Computed values

Calculations on MnAl (space group Pm-3m) with PBEsol yield a magnetic moment of 0.9 μB per atom.
With HSE03, we obtain for orthorhombic PVO₄ (space group No. 63) (magnetic ordering: 90° spiral) a magnetic moment of 0.0 μB per atom.
Calculations on HfVTi₃S₁₀ (space group No. 156) with rev-vdW-DF2 yield a magnetic moment of 0.1 μB per atom.
Calculations on Mn₅AlSi₄ (space group No. 123) with OFR2 yield a magnetic moment of 0.6 μB per atom.
With OFR2, we obtain for MnNi6Zn (space group P-6m2) (-3.6% uniaxial strain along [1-100]) a magnetic moment of 0.8 μB per atom.
Calculations on HfVSe₃Te (space group No. 156) with rVV10 yield a magnetic moment of 0.2 μB per atom.
Calculations on MnPt₂Ni₅ (space group No. 65) (at the lattice parameters of MnFe₂Ni₅) with PBEsol yield a magnetic moment of 0.7 μB per atom.
With PBEsol, we obtain for Hf₂VCr₂N₅ (space group No. 160) (remark: doubtful: the cells may differ in a second way, such as a distortion that only some of them made, so their differences needn't come from the stated change) a magnetic moment of 0.1 μB per atom.